DFT (PBEsol) run on adsorbed Mo monomer on Cl-modified Cu(111) (¼ ML Cl) (remark: the same calculation in r2SCAN+rVV10 missed its lab check on metal adatoms; the adatom is metastable, as it's lower once it enters or rearranges the surface; functionals disagree on its spin; the added element's arrangement is assumed) finished: adsorption energy referenced to the isolated gas-phase atom (negative if bound) = -4.658 eV